Simulation summary

Crystal & Space group & Case & Method & Remark & Result \\
\hline
Cl-adsorbed NiSi(010) surface in the MnP structure, 1 Cl atom per cell & - & 114 Å² surface cell & PBEsol + Boltzmann transport & the same calculation in r2SCAN missed its lab check on pure metals & diffuseness 1 - p of electron scattering (share of drift momentum lost, 0 if specular) 0.572; added resistivity times thickness per surface of a thick film (averaged over current directions) 12.43 μΩ cm nm; added resistivity times thickness per surface of a thick film (current along [100]) 9.49 μΩ cm nm; added resistivity times thickness per surface of a thick film (current along [001]) 15.36 μΩ cm nm; diffuse-scattering cross-section per defect 20.3 Å²; rise in resistivity times thickness over the clean surface's, scaled to one defect per nm² 4.41 μΩ cm nm \\
gaseous GeMe3(SiMe3) & - & name: trimethyl(trimethylsilyl)germane & ωB97X-D3(BJ) & - & Ge-C distance (center to ligand) 1.962 Å; Ge-Si distance 2.366 Å; C-Ge-C angle 108 degrees; C-Ge-Si angle 111 degrees \\
amorphous AlOF & - & reaction Al* + 3 F* + 2 H(Me2amd)(g) → Al vacancy + AlF(Me2amd)2(g) + 2 HF(g) (Me2amd = N,N'-dimethylacetamidinate) at a top Al atom (originally bonded to 4 F and 2 O), in a rebuilt form of the surface, 1.39 nm² cell & RPBE//r2SCAN+rVV10 & r2SCAN+rVV10 missed its lab check on which materials etch; one site of one small amorphous model & overall reaction energy per atom removed 3.57 eV \\
bare Si(100), with buckled dimers (p(2×2)) & - & surface Si atom (bonded to 3 Si, and to Ru of the adsorbate; 0.2 Å below the adsorbate-free surface's top heavy atom) beside intact adsorbed RuCp2, coverage 0.85 per nm² & r2SCAN on r2SCAN+rVV10 geometries & partly dissociated, with a bond stretched by over 18% & Bader charge of Si (ground state) 0.44 e; Bader charge of Si (with the core hole, counting its charge) -1.02 e \\
InGaZnO$_{4}$ (amorphous, quench rate = 270 K/ps) & - & O atom (bonded to 1 In, 1 Ga and 1 Zn; 3.53 Å from the defect) at interstitial H (charge -1; as H on metal; nearest metals In at 1.9 Å, In at 1.9 Å, Zn at 2.9 Å, Ga at 3.1 Å and Zn at 3.7 Å) & HSE06 on r2SCAN geometries & such values missed their lab check; a learned potential made the glass; usually not the lowest form at this charge & quadrupole coupling C_Q of ¹⁷O 5.59 MHz \\
La at the position of one Al atom in amorphous Al$_{2}$O$_{3}$ between Mo(110) electrodes & - & 5.6 Å from the electrode's outer plane at interface 1, in the amorphous Al2O3, at a site bonded to 4 O, 8.9×10¹³ per cm² & hybrid DFT (HSE06) & one site in one model & number of Bader electrons that the electrode gains from the defect -0.17; length of the La atom's shortest bond, to O 2.3 Å; Bader charge of the La atom 2.18 e \\
Hf$_{0.5}$Zr$_{0.5}$O$_{2}$:La (6.25 cat%) in the monoclinic P21/c phase with compensating V_O on 1.56% of sites & - & clamped to the polar phase's (001) plane at +2% biaxial strain, in its own lowest orientation, one quasi-random Hf15Zr15La2O63 cell & HSE06 on r2SCAN+rVV10 geometries & not checked against measurements & energy relative to the polar Pca21 film -62.7 meV per formula unit \\
reaction Ru(cymene)(chd)* → Ru(cymene)* + chd* on Ru(0001) precovered with 0.6 cymene per nm² & - & 1.59 nm² cell, chd: 1,3-cyclohexadiene, cymene: p-cymene & RPBE//rev-vdW-DF2 & DFT didn't follow the whole path; the saddle is mainly another motion than the bond's breaking & energy of the transition state relative to the gas-phase reactant 5.57 eV \\
B$_{2}$H$_{6}$ adsorption on TiN(111) carrying a complete O overlayer in the positions of the next N plane & - & coverage 1.08 per nm², intact & r2SCAN+rVV10 & an idealized termination & shortest nonbonded distance from adsorbate H to surface Ti 3.34 Å; largest change in B-H bond length on adsorption 0.003 Å \\
reaction CCCC* → 2 C2* on Si-terminated MnP-type RhSi(011) (axes b < a < c) & - & - & optB88-vdW//rev-vdW-DF2 & not checked against measurements & reaction energy (each species adsorbed separately) 0.97 eV \\
wurtzite-structure AlN alloyed with In at 8.33% cation-site occupancy, In atoms filling entire columns along c & - & stress-free, Al44In4N48 cell & DFT (r2SCAN) & not checked against measurements & lattice constant a 3.142 Å; lattice constant c 5.042 Å \\
zinc-blende GaP & F-43m & vacancy of Ga next to a vacancy of P, charge -3, spin 1/2, about Cs symmetry, nucleus: Ga with 4 P at 2.35 to 2.37 Å, 3.98 Å from the atom with the most spin & hybrid DFT (HSE06) & the isotropic part lacks core polarization & principal ⁶⁹Ga hyperfine value (smallest in size) 119 MHz; principal ⁶⁹Ga hyperfine value (middle in size) 121 MHz; principal ⁶⁹Ga hyperfine value (largest in size) 137 MHz \\
polar orthorhombic (Pca21) HfO2 with Mg on 3.12% of the cation sites and compensating vacancies on 1.56% of the O sites & - & (111) film at -1% biaxial strain, one quasi-random Hf31MgO63 cell, uniform polarization reversal through the tetragonal structure & r2SCAN+rVV10 & not checked against measurements & switching barrier 69.8 meV per formula unit; energy of the reversed state relative to the start, with the dopants left in place 11.0 meV per formula unit; spontaneous polarization (half the charge switched along c) 51.9 μC/cm²; spontaneous polarization (normal to the film) 30.6 μC/cm² \\
α-quartz silicon(IV) oxide & - & F$_\text{i}$ diffusion, path: the lowest for long-range travel along one line, charge -1 & DFT (PBEsol) & not checked against measurements & migration barrier 0.21 eV \\
Ge(100)-(2×1) with 0.5 ML OH and 0.5 ML H (one of each on every dimer, OH all on one side of the row) & - & band of the Ge-O stretch of OH bonded to Ge (2 modes per cell) at the reacting site after the step O-H* + SiMe3(NMe2) → O-SiMe3* + HNMe2, 1.3 nm² cell & r2SCAN+rVV10 & the product may have lower forms & harmonic wavenumber (intensity-weighted mean) 656 cm-1; harmonic wavenumber with D in place of H 646 cm-1 \\
amorphous In-Ga-Zn oxide (In:Ga:Zn = 3:1:2) & - & In atom (bonded to 5 O at 2.05 to 2.34 Å), defect-free, quenched sample 7 & HSE06 on r2SCAN geometries & such values missed their lab check, which had only other elements; a learned potential made the glass; the sign means little, as η is near 1 & quadrupole coupling C_Q of ¹¹⁵In -167 MHz \\
gas-phase dissociative electron attachment e⁻ + SiMe(NCO) → Si(NCO)⁻ + CH3 & - & - & PBE0-D3(BJ)//ωB97X-D3(BJ) & not checked against measurements & thermochemical threshold energy at 0 K 1.68 eV \\
Cl segregated at the fcc Cu Σ5 (310)[001] symmetric tilt GB & - & substituting for Cu, 2.47 solute atoms per nm² & r2SCAN + Landauer transport & this method missed its lab check on pure metals' clean boundaries & specific resistance added to the clean boundary's 0.382 fΩ m²; specific resistance 0.536 fΩ m²; mean electron reflection probability 38.0 %; Landauer conductance per area 0.7096 ×10¹⁵ S/m² \\
2H-tungsten(IV) sulfide & - & Ce$_\text{W}$ center & r2SCAN+rVV10 with HSE06 band edges & not checked against measurements & lowest stable charge -2 e \\
amorphous In-Ga-Zn oxide (In:Ga:Zn = 3:1:1) & - & In atom (bonded to 6 O; 3.54 Å from the defect) at an O vacancy (charge 0; the missing O was bonded to 3 In and 1 Ga; nearest metals In at 1.7 Å, Ga at 1.7 Å, In at 2.6 Å, In at 2.8 Å and In at 3.5 Å) & HSE06 on r2SCAN geometries & such values missed their lab check, which had only other elements; a learned potential made the glass & quadrupole coupling C_Q of ¹¹⁵In -153 MHz \\
monoclinic hafnium(IV) oxide & - & W$_\text{i}$ center, charge +3, spin 1/2, about C1 symmetry, nucleus: O with 3 Hf at 2.12 to 2.40 Å and 1 W at 2.13 Å, 2.13 Å from the atom with the most spin & r2SCAN on HSE06 geometries & - & quadrupole coupling eQVzz/h of ¹⁷O -3.86 MHz; net spin on the atom (in its Voronoi cell) 0.033 electrons \\
amorphous multicomponent oxide with In, Ga and Zn cations in a mole ratio of 2:1:1 & - & In atom (neighbours O at 2.05, 2.13, 2.26, 2.28 and 2.40 Å; H at 1.83 Å; nearest metal Ga at 3.05 Å; 1.83 Å from the defect) at an O vacancy holding one H (charge +1; as H on metal; the missing O was bonded to 3 In and 1 Zn; nearest metals In at 1.9 Å, In at 2.2 Å, In at 2.3 Å, Ga at 3.5 Å and Zn at 3.5 Å) & HSE06 ΔSCF on r2SCAN geometries & not checked against measurements; a learned potential made the glass; includes a lasting rearrangement of the glass; without the cell's charged background, about 0.2 eV higher per unit of positive charge & core-level In 3d binding-energy shift (relative to its element's mean in the defect-free film) 0.19 eV \\
amorphous In-Ga-Zn oxide (In:Ga:Zn = 5:1:3) & - & O atom (neighbours Ga at 1.90 Å (which has 5 O), Zn at 2.16 Å (4 O), In at 2.16 Å (5 O), Zn at 2.17 Å (5 O); 2.49 Å from the defect) at an O vacancy (charge +2; the missing O was bonded to 3 In and 1 Ga; nearest metals In at 2.3 Å, In at 2.3 Å, Ga at 2.5 Å, In at 2.6 Å and In at 3.4 Å) & DFT (r2SCAN) & not checked against measurements; a learned potential made the glass; without the cell's charged background, about 0.2 eV higher per unit of positive charge; with the core hole its sign may differ & initial-state O 1s binding-energy shift (relative to its element's mean in the defect-free film) 0.34 eV; initial-state O 1s binding-energy shift (relative to the same atom without the defect) 0.43 eV \\
Re$_{2}$Al & #139 & 0.2 at.% excess Re & PBEsol + transition-state theory with an assumed prefactor & the same calculation in r2SCAN missed its lab check on diffusion in compounds; the path's top is no true saddle, so the barrier is a little low; a lower path may exist & Arrhenius activation energy at 300 °C of the net-transport (not tracer) diffusivity of Re (in the basal plane) 5.25 eV; log10 of the net-transport (not tracer) diffusivity of Re in cm²/s at 100 °C (in the basal plane) -70.5; log10 of the net-transport (not tracer) diffusivity of Re in cm²/s at 300 °C (in the basal plane) -45.7; log10 of the net-transport (not tracer) diffusivity of Re in cm²/s at 400 °C (in the basal plane) -38.9 \\